First-principles data

* hexagonal B6P5N (P-62m, #189): r²SCANh (remark: doubtful: it includes the strain energy of another functional's geometry) enthalpy of mixing ΔH_mix from the P63/mmc end members BN and BP 159.3 meV per atom